| Compound | Symmetry | Method | Result |
|---|---|---|---|
| monoclinic cesium thallium bismuth fluoride CsTl₂BiF₆ | P2₁/c, #14 | r2SCAN | electric field gradient Vzz at Bi 9.57 ×10²¹ V/m²; EFG asymmetry parameter η at the Bi site 0.82; absolute value of the nuclear quadrupole coupling constant of bismuth 97.7 MHz; highest NQR transition frequency for Bi 15.4 MHz |
| monoclinic C₁₄H₁₁ClN₂O₄S | P2₁, #4 | r2SCAN+rVV10 | electric field gradient Vzz at S 2.90 ×10²¹ V/m²; EFG asymmetry parameter η at the S site 0.48; absolute value of the nuclear quadrupole coupling constant of sulfur 4.86 MHz; highest NQR transition frequency for S 2.52 MHz; electric field gradient Vzz at Cl 35.9 ×10²¹ V/m²; EFG asymmetry parameter η at the Cl site 0.13 |
| monoclinic silver copper zirconium selenide AgCuZrSe₃ | P2₁/m, #11 | r2SCAN | electric field gradient Vzz at Zr 2.86 ×10²¹ V/m²; EFG asymmetry parameter η at the Zr site 0.08; absolute value of the nuclear quadrupole coupling constant of zirconium 12.2 MHz; highest NQR transition frequency for Zr 3.64 MHz |
| trigonal CsBiTeO₆ | P312, #149 | r2SCAN | electric field gradient Vzz at Cs -11.8 ×10²¹ V/m²; EFG asymmetry parameter η at the Cs site 0.00; absolute value of the nuclear quadrupole coupling constant of cesium 0.981 MHz; highest NQR transition frequency for Cs 0.210 MHz; electric field gradient Vzz at Bi 15.3 ×10²¹ V/m²; EFG asymmetry parameter η at the Bi site 0.00 |
| monoclinic actinium gallium zirconium oxide AcGaZrO₅ | C2/c, #15 | r2SCAN | electric field gradient Vzz at Zr -12.3 ×10²¹ V/m²; EFG asymmetry parameter η at the Zr site 0.30; absolute value of the nuclear quadrupole coupling constant of zirconium 52.3 MHz; highest NQR transition frequency for Zr 15.4 MHz |
| cubic hafnium platinum arsenide Hf₃Pt₃As₄ | I4̄3d, #220 | r2SCAN | electric field gradient Vzz at Hf 10.7 ×10²¹ V/m²; EFG asymmetry parameter η at the Hf site 0.00; absolute value of the nuclear quadrupole coupling constant of hafnium 872 MHz; highest NQR transition frequency for Hf 187 MHz; electric field gradient Vzz at As -12.2 ×10²¹ V/m²; EFG asymmetry parameter η at the As site 0.00 |
| rhombohedral thallium gadolinium telluride TlGdTe₂ | R3̄m, #166 | r2SCAN+rVV10 | electric field gradient Vzz at Tl -2.98 ×10²¹ V/m²; EFG asymmetry parameter η at the Tl site 0.01; electric field gradient Vzz at Gd -0.24 ×10²¹ V/m²; EFG asymmetry parameter η at the Gd site 0.45; absolute value of the nuclear quadrupole coupling constant of gadolinium 7.36 MHz; highest NQR transition frequency for Gd 3.80 MHz |
| La5Pt2In | I4/mcm | r2SCAN | electric field gradient Vzz at In -3.34 ×10²¹ V/m²; EFG asymmetry parameter η at the In site 0.00; absolute value of the nuclear quadrupole coupling constant of indium 62.4 MHz; highest NQR transition frequency for In 10.4 MHz |
| monoclinic Sc₄Sb₂AsSe | P2/m, #10 | r2SCAN | electric field gradient Vzz at As -0.65 ×10²¹ V/m²; EFG asymmetry parameter η at the As site 0.85; absolute value of the nuclear quadrupole coupling constant of arsenic 4.89 MHz; highest NQR transition frequency for As 2.72 MHz; electric field gradient Vzz at Se -2.02 ×10²¹ V/m²; EFG asymmetry parameter η at the Se site 0.51 |
| rhombohedral rubidium lithium lead iodide RbLiPb₂I₆ | R3, #146 | r2SCAN+rVV10 | electric field gradient Vzz at Rb 1.46 ×10²¹ V/m²; EFG asymmetry parameter η at the Rb site 0.00; absolute value of the nuclear quadrupole coupling constant of rubidium 4.73 MHz; highest NQR transition frequency for Rb 2.36 MHz; electric field gradient Vzz at Li 0.00 ×10²¹ V/m² |
| triclinic intermetallic Ag₅Ga₂Sn₂ | P1̄, #2 | r2SCAN | electric field gradient Vzz at Ga -5.00 ×10²¹ V/m²; EFG asymmetry parameter η at the Ga site 0.21; absolute value of the nuclear quadrupole coupling constant of gallium 20.7 MHz; highest NQR transition frequency for Ga 10.4 MHz; electric field gradient Vzz at Sn -11.6 ×10²¹ V/m²; EFG asymmetry parameter η at the Sn site 0.18 |
| monoclinic Sc₆Ge₂BiTe₃ | C2/m, #12 | r2SCAN | electric field gradient Vzz at Ge -1.04 ×10²¹ V/m²; EFG asymmetry parameter η at the Ge site 0.67; absolute value of the nuclear quadrupole coupling constant of germanium 4.92 MHz; highest NQR transition frequency for Ge 0.790 MHz; electric field gradient Vzz at Bi 4.12 ×10²¹ V/m²; EFG asymmetry parameter η at the Bi site 0.05 |